At the r²SCAN with HSE06 band edges level, a Mo substitutional on Be (Mo$_\text{Be}$) in wurtzite beryllium oxide (remark: an unsure finite-size correction) shows an E$_{ZPL}$ (electron capture, initial charge +2) of 5.39 eV, a relaxation energy E$_{rel}$ (electron capture, initial charge +2) of 1.07 eV, an average vibrational quantum for electron capture by a centre of charge +2 of 109 meV, a Huang–Rhys factor S (lower bound, electron capture, q = +2) of 9.8, a classical nonradiative multiphonon (NMP) barrier for electron capture in charge state +2 of 4.38 eV and a 300 K emission peak width (FWHM) for capture of a CBM electron by the +2 charge state of 0.81 eV.
According to r²SCAN with HSE06 band edges, the Ni interstitial (Ni$_\text{i}$) in rutile titanium dioxide (remark: a lower state may be missing) has an E$_{ZPL}$ (electron capture, initial charge +3) of 1.77 eV, a relaxation energy E$_{rel}$ (electron capture, initial charge +3) of 0.75 eV, an average vibrational quantum for electron capture by a centre of charge +3 of 75 meV, a Huang–Rhys factor S (lower bound, electron capture, q = +3) of 10.0, a classical nonradiative multiphonon (NMP) barrier for electron capture in charge state +3 of 0.35 eV and a 300 K emission peak width (FWHM) for capture of a CBM electron by the +3 charge state of 0.59 eV.
At the hybrid DFT (HSE06) level, a Na substitutional on Ga (Na$_\text{Ga}$) in beta-gallium oxide (on the 4i site with 6 O neighbours at a mean 1.99 Å) shows an E$_{ZPL}$ (electron capture, initial charge -1) of 2.78 eV, a relaxation energy E$_{rel}$ (electron capture, initial charge -1) of 1.23 eV, an average vibrational quantum for electron capture by a centre of charge -1 of 54 meV, a Huang–Rhys factor S (lower bound, electron capture, q = -1) of 23.0, a classical nonradiative multiphonon (NMP) barrier for electron capture in charge state -1 of 0.49 eV and a PL peak position for radiative electron capture by the -1 charge state of 1.55 eV.
At the r²SCAN with HSE06 band edges level, interstitial Mg in zinc-blende GaP [F-43m] (remark: a lower state may be missing) shows a zero-phonon line for hole capture in charge state 0 of 1.37 eV, a lattice relaxation energy for hole capture by the 0 charge state of 0.65 eV, an average vibrational quantum for hole capture by a center of charge 0 of 17 meV, a classical barrier height E$_b$ for nonradiative h⁺ capture at q = 0 of 0.20 eV and a PL band width W(300 K) for hole capture by the 0 state of 0.44 eV.
At the r²SCAN with HSE06 band edges level, a Sn substitutional on Pb (Sn$_\text{Pb}$) in orthorhombic lead zirconate (on the 4g site with 4 O neighbours at a mean 2.50 Å) shows an E$_{ZPL}$ (electron capture, initial charge +2) of 2.27 eV, a relaxation energy E$_{rel}$ (electron capture, initial charge +2) of 1.50 eV, an average vibrational quantum for electron capture by a centre of charge +2 of 52 meV, a Huang–Rhys factor S (lower bound, electron capture, q = +2) of 28.9, a classical nonradiative multiphonon (NMP) barrier for electron capture in charge state +2 of 0.10 eV and a 300 K emission peak width (FWHM) for capture of a CBM electron by the +2 charge state of 0.75 eV.
At the hybrid DFT (HSE06) level, a Co substitutional on Al (Co$_\text{Al}$) in α-aluminum fluoride [R$\bar{3}$c] (remark: this method missed its lab check on levels) shows an E$_{ZPL}$ (electron capture, initial charge 0) of 5.65 eV, a relaxation energy E$_{rel}$ (electron capture, initial charge 0) of 1.45 eV, an average vibrational quantum for electron capture by a centre of charge 0 of 85 meV, a Huang–Rhys factor S (lower bound, electron capture, q = 0) of 17.0, a classical nonradiative multiphonon (NMP) barrier for electron capture in charge state 0 of 3.04 eV and a PL peak position for radiative electron capture by the 0 charge state of 4.20 eV.
According to DD-RSH-CAM, a Cr substitutional on Zn (Cr$_\text{Zn}$) in B4 zinc oxide (remark: this method missed its lab check on levels) has an E$_{ZPL}$ (electron capture, initial charge +2) of 2.08 eV, a relaxation energy E$_{rel}$ (electron capture, initial charge +2) of 1.49 eV, an average vibrational quantum for electron capture by a centre of charge +2 of 86 meV, a Huang–Rhys factor S (lower bound, electron capture, q = +2) of 17.4 and a classical nonradiative multiphonon (NMP) barrier for electron capture in charge state +2 of 0.06 eV.
According to r²SCAN with HSE06 band edges, an I substitutional on C (I$_\text{C}$) in 3C-silicon carbide [F$\bar{4}$3m] (remark: an unsure finite-size correction) has a zero-phonon line for hole capture in charge state +2 of 1.42 eV, a lattice relaxation energy for hole capture by the +2 charge state of 0.15 eV, an average vibrational quantum for hole capture by a center of charge +2 of 77 meV, a lower-bound Huang-Rhys factor for capture of a hole by the defect with charge +2 of 1.9, a classical barrier height E$_b$ for nonradiative h⁺ capture at q = +2 of 2.70 eV and a PL band width W(300 K) for hole capture by the +2 state of 0.27 eV.
At the r²SCAN with HSE06 band edges level, W on Hf's site in HfZrO4 [P-1] (an ordered alloy) shows a zero-phonon line for hole capture in charge state +1 of 2.89 eV, a lattice relaxation energy for hole capture by the +1 charge state of 0.79 eV, an average vibrational quantum for hole capture by a center of charge +1 of 79 meV, a lower-bound Huang-Rhys factor for capture of a hole by the defect with charge +1 of 10.1, a classical barrier height E$_b$ for nonradiative h⁺ capture at q = +1 of 1.39 eV and a PL band width W(300 K) for hole capture by the +1 state of 0.62 eV.
At the r²SCAN+rVV10 with HSE06 band edges level, interstitial P in GeAsSe [Pnna] (remark: a lower state may be missing) shows an E$_{ZPL}$ (electron capture, initial charge 0) of 1.24 eV, a relaxation energy E$_{rel}$ (electron capture, initial charge 0) of 0.28 eV, an average vibrational quantum for electron capture by a centre of charge 0 of 19 meV, a Huang–Rhys factor S (lower bound, electron capture, q = 0) of 14.7, a classical nonradiative multiphonon (NMP) barrier for electron capture in charge state 0 of 0.84 eV and a 300 K emission peak width (FWHM) for capture of a CBM electron by the 0 charge state of 0.29 eV.
According to DD-RSH-CAM, an As substitutional on Mo (As$_\text{Mo}$) in 2H-molybdenum diselenide (remark: this method missed its lab check on levels) has an E$_{ZPL}$ (electron capture, initial charge 0) of 0.78 eV, a relaxation energy E$_{rel}$ (electron capture, initial charge 0) of 0.02 eV, a PL peak position for radiative electron capture by the 0 charge state of 0.76 eV and a 300 K emission peak width (FWHM) for capture of a CBM electron by the 0 charge state of 0.08 eV.
According to r²SCAN with HSE06 band edges, Ir on Zr's site in ZrO2 [Pca21] has an E$_{ZPL}$ (electron capture, initial charge 0) of 2.85 eV, a relaxation energy E$_{rel}$ (electron capture, initial charge 0) of 0.88 eV, an average vibrational quantum for electron capture by a centre of charge 0 of 70 meV, a Huang–Rhys factor S (lower bound, electron capture, q = 0) of 12.6, a classical nonradiative multiphonon (NMP) barrier for electron capture in charge state 0 of 1.10 eV and a 300 K emission peak width (FWHM) for capture of a CBM electron by the 0 charge state of 0.62 eV.
At the DD-RSH-CAM level, Mo on Mg's site in rutile MgF2 [P42/mnm] shows an E$_{ZPL}$ (electron capture, initial charge +2) of 8.80 eV, a relaxation energy E$_{rel}$ (electron capture, initial charge +2) of 1.90 eV, an average vibrational quantum for electron capture by a centre of charge +2 of 76 meV, a Huang–Rhys factor S (lower bound, electron capture, q = +2) of 25.1, a classical nonradiative multiphonon (NMP) barrier for electron capture in charge state +2 of 6.26 eV and a PL peak position for radiative electron capture by the +2 charge state of 6.90 eV.
According to r²SCAN with HSE06 band edges, P on N's site in BN [F-43m] has an E$_{ZPL}$ (electron capture, initial charge +1) of 5.07 eV, a relaxation energy E$_{rel}$ (electron capture, initial charge +1) of 0.44 eV, an average vibrational quantum for electron capture by a centre of charge +1 of 139 meV, a Huang–Rhys factor S (lower bound, electron capture, q = +1) of 3.1, a classical nonradiative multiphonon (NMP) barrier for electron capture in charge state +1 of 12.35 eV and a 300 K emission peak width (FWHM) for capture of a CBM electron by the +1 charge state of 0.58 eV.
At the DD-RSH-CAM level, interstitial W in zinc-blende CdS [F-43m] (remark: a lower state may be missing; this method missed its lab check on levels) shows a zero-phonon line for hole capture in charge state +2 of 1.47 eV and a lattice relaxation energy for hole capture by the +2 charge state of 1.88 eV.
According to r²SCAN with HSE06 band edges, interstitial P in wurtzite AlN [P63mc] (remark: a lower state may be missing) has an E$_{ZPL}$ (electron capture, initial charge +1) of 3.08 eV, a relaxation energy E$_{rel}$ (electron capture, initial charge +1) of 2.90 eV, an average vibrational quantum for electron capture by a centre of charge +1 of 44 meV, a Huang–Rhys factor S (lower bound, electron capture, q = +1) of 66.4 and a classical nonradiative multiphonon (NMP) barrier for electron capture in charge state +1 of 0.00 eV.